zinc-blende GaAs (space group F-43m), N on As's site next to Sn on Ga's site, charge 0, spin 1/2, about C3v symmetry, nucleus: As with 4 Ga at 2.46 Å, 8.27 Å from the atom with the most spin, mean of 3 alike
functional: DD-PBE0 on HSE06 geometries
remark: a mean over unlike nuclei or directions; the isotropic part lacks core polarization
A_iso(⁷⁵As): 56.4 MHz
⁷⁵As anisotropic hyperfine constant b (A∥ = a + 2b): 4.84 MHz